Sn2Si5C6Ge (space group P1), neutral Ge interstitial, 28-atom cell / DFT-LDA / density of states within about 0.4 eV of the Fermi level: 0.131 states/eV per atom
Rb2OsO2F4 (space group C2/m, no. 12), neutral Os vacancy defect (Vac_Os), 36-atom cell / r²SCAN+D3(BJ)-ATM (remark: doubtful) / net spin moment of the cell: 0.000 μB
LaHfNbN3 (space group P21/m, no. 11), (100) surface, 11.1 Å film / HSE03 / calculated band gap: 0.0 eV
ordered Mg0.8Cd0.2Te (space group R3m, no. 160), (11-20) surface, 4.6 Å film / vdW-DF-C09 (remark: doubtful: it includes the strain energy of another functional's geometry) / surface energy: 0.4 J/m2
Au12In3Bi (space group Amm2, no. 38), neutral Au vacancy defect (Vac_Au) (site 3 of 7), 32-atom cell / GGA-PBEsol / density of states within about 0.4 eV of the Fermi level: 0.287 states/eV per atom
CrS2 (space group R3m, no. 160), free-standing 2D crystal, 2 layers / rMGGAC / ionization energy: 5.9 eV
ordered In0.5Ga0.5As0.75Sb0.25 (space group Pmm2, no. 25), Hg atom occupying a Ga lattice site (Hg_Ga) (next to 4 As), 1 in 8 / HSE06 hybrid DFT / calculated widest gap near the Fermi level: 0.307 eV / calculated gap between filled and empty levels: 0.000 eV
two-layer pseudowollastonite (CaSiO3), Hf atom occupying a Ca lattice site (Hf_Ca) (site 2 of 2), 1 in 6 / r2SCAN meta-GGA (remark: doubtful: two programs disagree under PBEsol) / largest spin moment on one atom: 0.625 μB
Cs2CeI5Br (space group Cm, no. 8) / HSE06 hybrid DFT / calculated band gap: 2.0 eV
Al7SiP6As2 (space group Imm2, no. 44), far pair / r2SCAN meta-GGA / lattice constant a: 7.853 Å / lattice constant b: 7.844 Å / lattice constant c: 21.57 Å / shortest distance between the two Si atoms: 6.567 Å
La2AsTe (space group R-3m, no. 166) / PET-OMAD-S (machine-learned potential) / lowest optical phonon at the zone centre (negative if imaginary): 89.16 cm⁻¹
Hf2S3Se, sheet / HSE03 / ionization energy: 6.6 eV